clean W(110), reaction [C2H5O]* + Mo(cht)(CO)3 → [C2H5O]Mo(cht)(CO)2* + CO (Mo(cht)(CO)3 = tricarbonyl(cycloheptatriene)molybdenum) at a full inhibitor layer of ethanol (bound by EtOH → C2H5O* + ½ H2; 6.7 per nm²), less one molecule per cell,, lateral cell area 1.48 nm², under 10 Pa of gas
functional: transition-state theory on r2SCAN+rVV10
remark: not checked against measurements; from a constrained structure, not a true saddle; other bonds change too; the reference layer relaxed to a lower form; the top is only an upper limit; the top may be a constrained point on the way into the layer; with estimated vibrations
log10 of the prefactor of the reaction from the adsorbed state in s⁻¹ (250 °C): 9.8
log10 of the rate constant of the reaction from the adsorbed state in s⁻¹ (250 °C): -3.1

clean Co(0001), reaction Ru(acac)2(CO)2 → Ru(acac)2(CO)* + CO* (Ru(acac)2(CO)2 = bis(acetylacetonato)dicarbonylruthenium), lateral cell area 1.47 nm², under 10 Pa of gas
functional: transition-state theory on r2SCAN+rVV10
remark: this method missed its lab check on sticking probabilities; crowded by its periodic images; the adsorbed molecule has a nearly broken bond; with estimated vibrations
log10 of the prefactor of the reaction from the adsorbed state in s⁻¹ (250 °C): 13.9
log10 of the rate constant of the reaction from the adsorbed state in s⁻¹ (250 °C): 3.2